Calculated properties

Li<sub>3</sub>CaCuTe<sub>3</sub> [R3m] by r2SCAN+rVV10 → volume 23.8 Å³/atom
Sc<sub>3</sub>Mn<sub>2</sub>Si<sub>3</sub> [Cmcm] by DFT-r2SCAN → magnetic moment 0.00 μB/atom